Simulation summary

Within r2SCAN meta-GGA, rocksalt cadmium sulfide (+2.4% biaxial strain in the (111) plane) is found to have an E_strain of 9.060 meV atom⁻¹ and an average in-plane stress (σxx + σyy)/2 (tensile > 0) of 3.113 GPa. Rb2AgBiBr6 [Fm-3m] (+2% uniaxial strain along [111]) was studied in r2SCAN meta-GGA, where its E_strain equals 0.776 meV atom⁻¹ and its uniaxial tensile stress (negative in compression) equals 0.365 GPa. Within TM, the indium gallium aluminum arsenide In2Ga3AlAs6 [C222, no. 21] (+3% biaxial strain in the (001) plane) is found to have an E_strain of 12.35 meV atom⁻¹ and an average in-plane stress (σxx + σyy)/2 (tensile > 0) of 2.550 GPa. Within MACE-MPA-0 (machine-learned potential), Sc3CoIn intermetallic [P63/mmc, no. 194] (-2.4% uniaxial strain along [1-100]) is found to have an E_strain of 3.140 meV atom⁻¹ and a uniaxial tensile stress (negative in compression) of -2.066 GPa. M-niobium pentoxide [I4/mmm, no. 139] (-2% uniaxial strain along [110]) was studied in r2SCAN+SOC, where its E_strain equals 5.372 meV atom⁻¹ and its uniaxial tensile stress (negative in compression) equals -6.162 GPa. α-gallium oxide [R-3c, no. 167] (+2.4% biaxial strain in the (10-10) plane, other dimensions held) was studied in GGA-PBEsol, where its E_strain equals 15.48 meV atom⁻¹ and its average in-plane stress (σxx + σyy)/2 (tensile > 0) equals 10.49 GPa. Within EAM (force field), NiAl2 intermetallic [C2/m, no. 12] (-1.5% biaxial strain in the (100) plane) is found to have an E_strain of 5.025 meV atom⁻¹ and an average in-plane stress (σxx + σyy)/2 (tensile > 0) of -4.169 GPa. Within GGA-PBEsol, KMnCl3 [Pm-3m] (-3% biaxial strain in the (111) plane, other dimensions held) (remark: doubtful: two programs disagree under PBEsol) is found to have an E_strain of 15.28 meV atom⁻¹. Within GGA-PBEsol, TiCu2Se2Te [Imm2, no. 44] (-1.5% biaxial strain in the (001) plane) is found to have an E_strain of 1.792 meV atom⁻¹ and an average in-plane stress (σxx + σyy)/2 (tensile > 0) of -0.757 GPa. Within rigid-ion Morse (force field), orthorhombic-I ZrO2 [Pbca] (-1.6% biaxial strain in the (001) plane) is found to have an E_strain of 9.279 meV atom⁻¹ and an average in-plane stress (σxx + σyy)/2 (tensile > 0) of -8.220 GPa. Ti4AlN3 [P63/mmc] (+3% biaxial strain in the (10-10) plane) was studied in optPBE-vdW, where its E_strain equals 24.70 meV atom⁻¹ and its average in-plane stress (σxx + σyy)/2 (tensile > 0) equals 11.07 GPa. Within CHGNet 0.3.0 (machine-learned potential), Mg5PdIn2 intermetallic [I4/mmm, no. 139] (+0.5% biaxial strain in the (001) plane) is found to have an E_strain of 0.062 meV atom⁻¹ and an average in-plane stress (σxx + σyy)/2 (tensile > 0) of 0.094 GPa.